Simulation summary

When a-Ti$_{0.50}$Si$_{0.50}$/Si interface model 5 with B_Si in plane 3 (site 1, 4 Si in the first shell) is calculated with HSE06 (unrelaxed, spin: True), the segregation energy from the bulk is -1.33 eV and the shift of the electron barrier is 0.459 eV.